Simulation summary

rev-vdW-DF2 predicts that MgNSe<sub>3</sub> in No. 148 has a near-Fermi-level density of states (DOS, window half-width ≈ 0.2 eV) of 0.166 states/eV per atom. HSE06 gives Li<sub>6</sub>PS<sub>5</sub>Cl argyrodite a heat of formation of -1.2 eV atom⁻¹. N12 predicts that Ge<sub>2</sub>Sn<sub>4</sub>Se<sub>5</sub>Te in No. 156 (+1.5% shear, axes [1-100] and [11-20]) has a ΔE vs. the undeformed cell of 0.522 meV/atom and a stress in shear of 0.417 GPa. r2SCAN predicts that CaCdC2O6 in R-3 has a calculated bandgap energy of 4.2 eV. PBEsol gives CaLi<sub>2</sub>PH in No. 63 (in the Li<sub>2</sub>SrPH lattice) an average electron effective mass of 1.03 m₀. mBEEF predicts that EuSrTi2O6 in I-42m (at 4 GPa) has a near-Fermi-level density of states (DOS, window half-width ≈ 0.2 eV) of 1.050 states/eV per atom, a near-E<sub>F</sub> spin polarization of 96.21 % and a maximum local spin moment of 6.601 μB. RS-DDH predicts that ZnBr<sub>3</sub> in No. 5 has a calculated E<sub>g</sub> (direct) of 4.411 eV. r2SCAN gives MoW<sub>2</sub>ZrSi<sub>4</sub> in No. 12 a near-Fermi-level density of states (DOS, window half-width ≈ 0.2 eV) of 0.463 states/eV per atom.